Calculated properties

Q: What does MACE-MPA-0 (machine-learned potential) give for a neutral Zr-on-Ti antisite (site 2 of 2) in HfZrTi2O8 (I-4m2) (36-atom cell, from the pure elements)?
A: The formation enthalpy is 0.85 eV.

Task: estimate the LDA result for neutral antisite Cd on the S sublattice (Cd_S) in lutetium cadmium sulfide Lu2CdS4 (Fd-3m) (relative to the pure elements, supercell of 28 atoms).
Answer: formation enthalpy 4.54 eV

Q: What does AM05 give for a neutral Ta monovacancy (V_Ta) (11-fold site) in tantalum germanide Ta5Ge3 (Fmmm) (32-atom host supercell, Ta-rich regime) (remark: doubtful: it includes the strain energy of another functional's geometry)?
A: The formation enthalpy is 2.50 eV.

Task: estimate the PBE result for a neutral Si vacancy (site 2 of 4) in SnSi4C5 (P3m1) (30-atom cell, from the pure elements).
Answer: formation enthalpy 6.91 eV

Q: What does PBEsol give for a neutral Ga monovacancy (V_Ga) (4-fold site) in Y-Pt-Ga compound YPtGa3 (I-4m2) (relative to the pure elements, supercell of 25 atoms)?
A: The formation enthalpy is 0.47 eV.

Q: What does PET-OMat-S (machine-learned potential) give for a neutral C monovacancy (V_C) (site 1 of 2) in tantalum niobium carbide TaNb2C3 (Immm) (relative to the pure elements, supercell of 30 atoms)?
A: The formation enthalpy is 0.04 eV.

Q: What does PBEsol give for a neutral Ti vacancy in ZrTiN2 (P4/mmm) (32-atom cell, from the pure elements)?
A: The formation enthalpy is 3.10 eV.

Task: estimate the AM05 result for a neutral Co monovacancy (V_Co) (site 1 of 2) in Ti-Mo-Co compound TiMoCo6 (P-6m2) (relative to the pure elements, supercell of 24 atoms) (remark: doubtful: it includes the strain energy of another functional's geometry).
Answer: formation enthalpy 2.35 eV

Task: estimate the r²SCAN result for a neutral Ru monovacancy (V_Ru) in laurite (RuS2) (24-atom host supercell, Ru-rich regime).
Answer: formation enthalpy 3.70 eV

Q: What does PET-OMat-S (machine-learned potential) give for a neutral N monovacancy (V_N) (next to 3 Mo and 1 W) in ordered W0.5Mo0.5N (P3m1) (relative to the pure elements, supercell of 36 atoms)?
A: The formation enthalpy is 1.53 eV.

Q: What does revTPSS give for a neutral Ta monovacancy (V_Ta) (next to 2 Ge, 3 Si and 6 Ta) in ordered Ta5Ge1.5Si1.5 (Fmm2) (relative to the pure elements, supercell of 32 atoms) (remark: doubtful: it includes the strain energy of another functional's geometry)?
A: The formation enthalpy is 3.28 eV.

Task: estimate the SevenNet-0+D3(BJ) (machine-learned potential) result for neutral antisite Sb on the Se sublattice (Sb_Se) (6-fold site) in BiSbSeTe2 (Cm) (relative to the pure elements, supercell of 30 atoms).
Answer: formation enthalpy 0.86 eV

Q: What does r²SCAN give for a neutral Se monovacancy (V_Se) in ordered PbSe0.5Te0.5 (R-3m) (relative to the pure elements, supercell of 28 atoms) (remark: doubtful: it includes the strain energy of another functional's geometry)?
A: The formation enthalpy is 2.38 eV.

Q: What does PBEsol give for a neutral Si monovacancy (V_Si) (next to 1 Mo, 5 Si and 4 W) in tungsten molybdenum silicide W2MoSi6 (C222) (relative to the pure elements, supercell of 36 atoms)?
A: The formation enthalpy is 1.37 eV.

Task: estimate the PBE+D3(BJ) result for neutral N in an interstitial position (N_i) in silver lead oxide Ag5Pb2O6 (P-31m) (relative to the pure elements, supercell of 26 atoms) (remark: doubtful: it includes the strain energy of another functional's geometry).
Answer: formation enthalpy 2.87 eV

Task: estimate the LDA result for a neutral P interstitial (P_i) in ordered AlP0.5As0.5 (R3m) (28-atom supercell under -1% (0001) biaxial strain ({111} of the parent cubic lattice), pure-element chemical potentials) (remark: doubtful: it includes the strain energy of another functional's geometry).
Answer: formation enthalpy 2.94 eV